With DFT (r2SCAN), we obtain for ErNbO4 (C2/c) an elastic stiffness C44 of 56.8 GPa, an elastic stiffness C55 of 93.0 GPa, an elastic stiffness C66 of 58.7 GPa, an elastic stiffness C15 of 26.0 GPa, an elastic stiffness C25 of -4.2 GPa and an elastic stiffness C35 of -27.0 GPa.